DFT results

[MS2] NiCu3Ga2 (space group P-3m1) (remark: doubtful: it includes the strain energy of another functional's geometry): ΔEf = 0.03 eV/atom